Simulation summary

Q: What does DFT-r2SCAN give for Hf3TiC4 [Pm-3m] (remark: doubtful: it includes the strain energy of another functional's geometry)?
A: The mixing energy relative to TiC and HfC in the Fm-3m structure is 43.58 meV/atom.